Calculated properties

PET-OMAD-S (machine-learned potential) run on In4TeS5, freestanding sheet (remark: doubtful: the cell and its end members may not have kept one structure) finished: ΔE_mix vs. isostructural 2D In2S3 and 2D In2Te3 = 42.17 meV per atom